Calculated properties

r²SCAN (on a learned potential's structures, which DFT didn't relax again where its forces were small, with any size correction from that potential's own relaxations) predicts that MgFe2O4 (Cmcm) (ion: O, by: vacancy, directions: 1) has a migration barrier for O by vacancies along the easiest path of 0.86 eV.
r²SCAN+D4 (on a learned potential's structures, which DFT didn't relax again where its forces were small, with any size correction from that potential's own relaxations) gives TiO(TeO3) (Pnma) (ion: O, by: vacancy, directions: 1) a migration barrier for O by vacancies along the easiest path of 0.70 eV.
r²SCAN (on a learned potential's structures, which DFT didn't relax again where its forces were small, with any size correction from that potential's own relaxations) predicts that Mg3MoO6 (R-3) (ion: O, by: vacancy, directions: 1) (remark: here with no correction for the supercell's size) has a migration barrier for O by vacancies along the easiest path of 1.25 eV.
r²SCAN+U (on a learned potential's structures, which DFT didn't relax again where its forces were small, with any size correction from that potential's own relaxations) gives Ba8Y4CuW3O24 (I4/mmm) (remark: here with no correction for the supercell's size) a migration barrier for O by vacancies along the easiest path of 1.51 eV.
r²SCAN (on a learned potential's structures, which DFT didn't relax again where its forces were small, with any size correction from that potential's own relaxations) gives Al2GeO5 (Pnnm) a migration barrier for O by vacancies along the easiest path of 1.21 eV.
r²SCAN (on a learned potential's structures, which DFT didn't relax again where its forces were small, with any size correction from that potential's own relaxations) gives KAg2SbO4 (P4122) (ion: O, by: vacancy, directions: 1) (remark: here with no correction for the supercell's size) a migration barrier for O by vacancies along the easiest path of 0.62 eV.
r²SCAN (on a learned potential's structures, which DFT didn't relax again where its forces were small, with any size correction from that potential's own relaxations) predicts that ZnPtO3 (R-3) (ion: O, by: vacancy, directions: 1) has a migration barrier for O by vacancies along the easiest path of 1.65 eV.
r²SCAN+rVV10 (on a learned potential's structures, which DFT didn't relax again where its forces were small, with any size correction from that potential's own relaxations) predicts that Sn5O8 (P21/c) has a migration barrier for O by vacancies along the easiest path of 0.75 eV.
r²SCAN+U (on a learned potential's structures, which DFT didn't relax again where its forces were small, with any size correction from that potential's own relaxations) gives CuNbO3 (P-1) (ion: O, by: vacancy, directions: 1) a migration barrier for O by vacancies along the easiest path of 0.64 eV.
r²SCAN+rVV10 (on a learned potential's structures, which DFT didn't relax again where its forces were small, with any size correction from that potential's own relaxations) gives Zr2O3Te (P4/nmm) (ion: O, by: vacancy, directions: 1) (remark: here with no correction for the supercell's size) a migration barrier for O by vacancies along the easiest path of 0.33 eV.
r²SCAN+U (on a learned potential's structures, which DFT didn't relax again where its forces were small, with any size correction from that potential's own relaxations) predicts that Ti3SnO8 (P2) (remark: here with no correction for the supercell's size) has a migration barrier for O by vacancies along the easiest path of 1.40 eV.
r²SCAN (on a learned potential's structures, which DFT didn't relax again where its forces were small, with any size correction from that potential's own relaxations) gives Al3RhO6 (R3) (ion: O, by: vacancy, directions: 1) a migration barrier for O by vacancies along the easiest path of 1.60 eV.